Calculated properties

compound & symmetry & system & method & result \\
\hline
skutterudite CoSb3(1 0 0) surface & - & no spin & r2SCAN+rVV10 & work function 4.7 eV \\
Sr3Mg2Sb4 & C2/m & - & r2SCAN+rVV10 & transmittance of daylight through a film 200 nm thick 3 %; plasmonic quality −ε1/ε2 at 555 nm 0.00; reflectance at 555 nm 36 %; contrast of the reflectance between polarisations at 555 nm 7 points \\
Zn2SiO4 & I-42d & - & Meep, on r2SCAN+rVV10 with the gap of HSE06 & efficiency of a flat lens's zone at 532 nm 14.7 % \\
RbNa2NbO4 & I-42m & - & r2SCAN for the defects, against the other code's G0W0 band edges & n-type doping limit below G0W0's conduction-band bottom 0.28 eV \\
LaCuGe2 & Cmcm & - & r2SCAN meta-GGA & formation energy -0.7 eV/atom \\
spinel Lu2MgSe4 & - & - & r2SCAN+rVV10 & lattice thermal conductivity in its best direction at 300 K by the Boltzmann equation in r2SCAN 5.60 W/(m K) \\
Mn2ZnGa & P4/mmm & - & r2SCAN meta-GGA & shear modulus 57 GPa; Young's modulus 141 GPa \\
SrMg3SnN4 & Cm & - & r2SCAN meta-GGA & density 4.38 g/cm³; energy above competing phases 34 meV/atom; cohesive energy 4.00 eV/atom \\